r2SCAN with HSE06 band edges run on Nb3Co/ZrO2 stack (remark: a learned potential made the glass; doubtful) finished: p-type Schottky barrier = 4.001 eV
r2SCAN with HSE06 band edges run on crystalline Zr3Mo/HfO2 stack (remark: a learned potential made the glass; doubtful) finished: p-type Schottky barrier = 4.292 eV
r2SCAN with HSE06 band edges run on crystalline NiRu/HfO2 stack, with 7 O/nm² at the interface (remark: a learned potential made the glass; doubtful) finished: p-type Schottky barrier = 2.431 eV
r2SCAN with HSE06 band edges run on crystalline Mo3HfN4/HfSiO4 stack, with 2 O/nm² at the interface (remark: a learned potential made the glass; doubtful) finished: p-type Schottky barrier = 3.918 eV
r2SCAN with HSE06 band edges run on Pb3Al/HfO2 stack (remark: a learned potential made the glass; doubtful) finished: p-type Schottky barrier = 4.122 eV
r2SCAN with HSE06 band edges run on Ga3Mo/ZrO2 stack (remark: a learned potential made the glass; doubtful) finished: p-type Schottky barrier = 3.94 eV
r2SCAN with HSE06 band edges run on Sn3Ru/Al2O3 stack (remark: a learned potential made the glass; doubtful) finished: p-type Schottky barrier = 3.91 eV
r2SCAN with HSE06 band edges run on crystalline Ir3Be/ZrO2 stack (remark: a learned potential made the glass; doubtful) finished: p-type Schottky barrier = 3.193 eV